Q: What does HSE06 hybrid DFT give for V_O near the interface of m-ZrO2 (001) over amorphous SiO2 (0.6 Å into the amorphous SiO2 from interface 1, at a site bonded to 1 Si + 1 Zr) (remark: one site in one model; this method missed its lab check)?
A: The transition level above valence band of monoclinic ZrO2 (+2/0) is 4.23 eV, the transition level below conduction band of monoclinic ZrO2 (+2/0) is 0.98 eV, the transition level above valence band of amorphous SiO2 (+2/0) is 4.76 eV, the transition level below conduction band of amorphous SiO2 (+2/0) is 2.71 eV, the transition level above valence band of monoclinic ZrO2 (0/-1) is 4.99 eV and the transition level below conduction band of monoclinic ZrO2 (0/-1) is 0.21 eV.